First-principles data

[r²SCAN] Au2AgSn4 (R-3m): volume = 24.0 Å³/atom
[GGA-PBEsol] AgBi2S3Cl (P21/m), +1% biaxial strain in the (001) plane: calculated band gap = 0.46 eV
[rVV10] C16H22Br6F2As2Sn (P-1) (remark: without LO-TO splitting): highest zone-center phonon = 3127 cm-1
[r²SCAN] Ag3Rh3Co6Al4 (Cm): volume = 13.4 Å³/atom
[rSCAN] Ba2AsBr (R-3m): electron effective mass = 0.46 m_e
[PET-MAD-S 1.6 (machine-learned potential)] CdAl8 (I4/mmm): shear modulus (Hill average) = 29.35 GPa, Young's modulus (Hill average) = 78.69 GPa, elastic constant C11 = 120.8 GPa, elastic constant C12 = 59.20 GPa, elastic constant C13 = 65.94 GPa, elastic constant C33 = 117.7 GPa
[mBEEF] Co8Al (I4/mmm), spins ferromagnetic: density of states within about 0.4 eV of the Fermi level = 0.582 states/eV per atom, spin polarisation near the Fermi level = -48.26 %, largest spin moment on one atom = 1.676 μB
[r2SCAN0] LiTaO2 (P63/mmc): volume = 9.3 Å³/atom